DFT results

B2 NiAl in Pm3̄m, manganese-on-nickel substitution (MnNi)
functional: DFT-PBEsol
remark: not checked against measurements
change in defect formation energy at -1.5% volumetric strain under hydrostatic deformation: 9 meV
change in defect formation energy at +1.5% volumetric strain under hydrostatic deformation: -9 meV
formation energy shift under -2% in-plane biaxial strain on (001): -9 meV
formation energy shift under +2% in-plane biaxial strain on (001): -37 meV
change in defect formation energy at -1% strain under uniaxial stress along [100]: -1 meV
change in defect formation energy at +1% strain under uniaxial stress along [100]: -3 meV

L12 Al₃Sc, silver-on-aluminum substitution (AgAl)
functional: DFT-PBEsol
remark: not checked against measurements
change in defect formation energy at -1.5% volumetric strain under hydrostatic deformation: 15 meV
change in defect formation energy at +1.5% volumetric strain under hydrostatic deformation: -14 meV
ΔEf at -2% biaxial strain in the (001) plane, lowest-energy defect orientation: 13 meV
ΔEf at +2% biaxial strain in the (001) plane, lowest-energy defect orientation: -57 meV
formation enthalpy change with uniaxial loading along [100] to -1% strain, for the preferred defect orientation: -8 meV
formation enthalpy change with uniaxial loading along [100] to +1% strain, for the preferred defect orientation: -13 meV

HfZrO4 in Pc, vacancy of Zr next to interstitial H, an ordered alloy, in its lowest form at each charge
functional: hybrid DFT (HSE06)
remark: not checked against measurements
change in defect formation energy at -1.5% volumetric strain under hydrostatic deformation, charge state -1, Fermi level at the VBM: 90 meV
change in defect formation energy at +1.5% volumetric strain under hydrostatic deformation, charge state -1, Fermi level at the VBM: -99 meV
change in defect formation energy at -2% biaxial strain in the (001) plane for charge state -1, with the Fermi level at the VBM: -99 meV
change in defect formation energy at +2% biaxial strain in the (001) plane for charge state -1, with the Fermi level at the VBM: -58 meV
ΔE^f (q = -1, EF = Ev, σ ∥ [100], ε = -1%): -77 meV
ΔE^f (q = -1, EF = Ev, σ ∥ [100], ε = +1%): 63 meV

CuAu-I ordered InGaAs₂ in P4̄m2, oxygen-on-arsenic substitution (OAs), an ordered alloy, in its lowest form at each charge
functional: hybrid DFT (HSE06)
remark: not checked against measurements
change in defect formation energy at -1.5% volumetric strain under hydrostatic deformation, charge state +1, Fermi level at the VBM: -72 meV
change in defect formation energy at +1.5% volumetric strain under hydrostatic deformation, charge state +1, Fermi level at the VBM: 66 meV
change in defect formation energy at -2% biaxial strain in the (001) plane for charge state +1, with the Fermi level at the VBM: 3 meV
change in defect formation energy at +2% biaxial strain in the (001) plane for charge state +1, with the Fermi level at the VBM: 6 meV
change in defect formation energy at -1% strain under uniaxial stress along [100] of the tetragonal cell for charge state +1, most favorable orientation, Fermi level at the VBM: -4 meV
change in defect formation energy at +1% strain under uniaxial stress along [100] of the tetragonal cell for charge state +1, most favorable orientation, Fermi level at the VBM: -18 meV